Relaxed structures from a DFT study of AlCl3 adsorbed on Al/Ni-terminated NiAl(110) precovered with 1.2 iPr-amd per nm²

They can include metastable forms and reference structures, such as a clean host or a free molecule. Learned potentials proposed many of the starting structures, and made any amorphous part.

A slab (Al57C16Cl3H34N4Ni56), relaxed in rev-vdW-DF2 with the first 56 atoms held:
170
Lattice="14.112 0 0 -4.704 11.6418 0 0 0 27.5" pbc="T T F"
Ni 0 0 6
Ni 7.056 0 6
Al 4.704 0.832 6
Al 11.76 0.832 6
Ni 2.352 1.663 6
Ni 9.408 1.663 6
Al 0 2.495 6
Al 7.056 2.495 6
Ni 4.704 3.326 6
Ni 11.76 3.326 6
Al 2.352 4.158 6
Al 9.408 4.158 6
Ni 0 4.989 6
Ni 7.056 4.989 6
Al -2.352 5.821 6
Al 4.704 5.821 6
Ni 2.352 6.652 6
Ni 9.408 6.652 6
Al 0 7.484 6
Al 7.056 7.484 6
Ni -2.352 8.316 6
Ni 4.704 8.316 6
Al 2.352 9.147 6
Al 9.408 9.147 6
Ni 0 9.979 6
Ni 7.056 9.979 6
Al -2.352 10.81 6
Al 4.704 10.81 6
Ni 3.528 0 8.037
Ni 10.584 0 8.037
Al 1.176 0.832 8.037
Al 8.232 0.832 8.037
Ni 5.88 1.663 8.037
Ni 12.936 1.663 8.037
Al 3.528 2.495 8.037
Al 10.584 2.495 8.037
Ni 1.176 3.326 8.037
Ni 8.232 3.326 8.037
Al -1.176 4.158 8.037
Al 5.88 4.158 8.037
Ni 3.528 4.989 8.037
Ni 10.584 4.989 8.037
Al 1.176 5.821 8.037
Al 8.232 5.821 8.037
Ni -1.176 6.652 8.037
Ni 5.88 6.652 8.037
Al 3.528 7.484 8.037
Al 10.584 7.484 8.037
Ni 1.176 8.316 8.037
Ni 8.232 8.316 8.037
Al -1.176 9.147 8.037
Al 5.88 9.147 8.037
Ni -3.528 9.979 8.037
Ni 3.528 9.979 8.037
Al 1.176 10.81 8.037
Al 8.232 10.81 8.037
Ni 0.001 4.999 10.01
Ni 7.054 4.998 10.01
Al -2.339 5.828 10.048
Al 4.714 5.826 10.05
Ni 2.358 6.656 10.029
Ni 9.415 6.656 10.028
Ni -2.359 8.314 10.029
Ni 4.696 8.311 10.029
Al 2.339 9.14 10.048
Al 9.395 9.141 10.048
Ni 0.001 9.97 10.009
Ni 7.056 9.97 10.008
Ni 0.025 0.01 10.076
Ni 7.079 0.008 10.076
Al 4.71 0.833 10.056
Al 11.765 0.834 10.054
Al -0.004 2.495 10.056
Al 7.05 2.494 10.055
Ni 4.681 3.317 10.074
Ni 11.737 3.319 10.076
Al 2.355 4.158 10.068
Al 9.409 4.156 10.074
Al 0 7.485 10.065
Al 7.056 7.484 10.064
Al -2.353 10.814 10.072
Al 4.701 10.81 10.07
Ni 2.355 1.666 10.191
Ni 9.406 1.662 10.19
Ni 1.149 3.345 11.944
Ni 8.19 3.335 11.95
Ni -1.139 11.635 11.949
Ni 5.914 11.628 11.941
Ni 5.88 1.664 11.987
Ni 12.937 1.664 11.982
Ni 3.562 5.014 11.957
Ni 10.625 5.024 11.955
Ni -1.175 6.66 11.988
Ni 5.879 6.658 11.985
Ni 1.174 8.312 11.988
Ni 8.23 8.31 11.987
Ni -3.568 9.95 11.953
Ni 3.487 9.946 11.954
Al 5.898 4.163 12.149
Al 1.154 10.806 12.149
Al 8.208 10.806 12.146
Al -1.151 4.164 12.151
Al 1.179 5.824 12.166
Al 8.234 5.823 12.157
Al 3.526 7.48 12.186
Al 10.583 7.486 12.185
Al -1.179 9.147 12.159
Al 5.877 9.144 12.157
Al 1.187 0.846 12.414
Al 8.24 0.841 12.423
Al 3.52 2.487 12.443
Al 10.575 2.49 12.408
H 10.807 4.484 14.09
H -3.833 10.514 14.083
H 3.287 10.465 14.069
H 3.908 4.427 14.152
N 1.65 0.74 14.329
N 8.766 0.693 14.332
N 10.094 2.587 14.318
N 3.044 2.591 14.37
C 9.487 1.6 14.997
C 2.293 1.696 15.02
C 3.611 3.796 15.024
C 10.557 3.837 14.968
C -3.569 11.146 14.967
C 3.558 11.088 14.959
H 6.227 0.203 15.083
H 13.219 0.269 15.125
H 5.62 2.957 15.125
H 8.549 4.648 15.077
H -1.589 10.272 15.101
H 12.605 3.135 15.151
H 5.55 10.242 15.178
H 1.663 4.733 15.282
C 11.873 3.71 15.741
C 9.461 4.622 15.695
H 4.225 9.187 15.713
C 4.582 10.229 15.704
C -2.515 10.308 15.697
C 2.24 11.291 15.712
C 9.223 11.317 15.726
C 4.918 3.511 15.771
C 2.634 4.688 15.798
H 3.043 5.711 15.826
H 9.8 5.661 15.839
H -2.888 9.277 15.802
H -1.821 4.715 15.913
H 8.773 10.326 15.899
H 1.798 10.311 15.952
H 5.396 4.463 16.057
C 9.689 1.479 16.489
C 2.094 1.8 16.514
H -0.066 0.168 16.702
H 7.067 0.207 16.653
H 10.612 0.906 16.675
H 1.204 2.418 16.711
H 4.769 2.91 16.683
H 11.759 3.219 16.719
H 9.194 4.223 16.683
H 4.743 10.534 16.746
H -2.262 10.669 16.704
H 2.467 4.371 16.837
H 1.917 0.822 16.961
H 8.859 0.966 16.979
H 2.948 2.259 17.016
H 9.811 2.456 16.958
Cl 5.673 6.042 19.025
Cl 7.098 2.741 19.224
Al 5.592 4.089 19.729
Cl 4.013 3.471 20.936
